hcp Sn in P63/mmc by CHGNet 0.3.0 (machine-learned potential) (remark: doubtful: it relaxed to a cell whose proportions differ from the given one's by over 8%) -> energy relative to the diamond structure -108.5 meV/atom